Within r2SCAN, an O atom (bonded to 1 In, 1 Ga and 1 Zn; 3.70 Å from the defect) at interstitial H (charge -1; as a hydroxyl; nearest metals Ga at 2.3 Å, Ga at 2.4 Å, Zn at 2.4 Å, In at 2.6 Å and Zn at 2.7 Å) in InGaZnO$_4$ with an amorphous structure (remark: not checked against measurements; a learned potential made the glass; it may ionize in a larger cell; metals trap two of the electrons, and in HSE06 such forms are almost never as stable as charge +1; includes a lasting rearrangement of the glass; without the cell's charged background, about 0.2 eV higher per unit of positive charge; with the core hole its sign may differ) is found to have an O 1s BE shift (initial state only) vs. mean O BE of the defect-free film of -0.98 eV and a ΔE$_B$(O 1s, initial state) with respect to the same site in the defect-free cell of -0.10 eV.